Q: What does PBE0-D3(BJ) give for the gas-phase reaction [Al(SiH3)3]2 → 2 Al(SiH3)3 (remark: not checked against measurements)?
A: The ΔS of reaction at T = 298 K and p = 1 bar is 203 J/(mol K).

Task: estimate the ωB97X-D3(BJ) result for the gas-phase ligand exchange SiH3F + BH3 → SiH4 + BH2F.
Answer: molar reaction entropy ΔrS at T = 298 K and p = 1 bar 0.4 J/(mol K) and zero-point energy correction to the reaction enthalpy 0.5 kJ/mol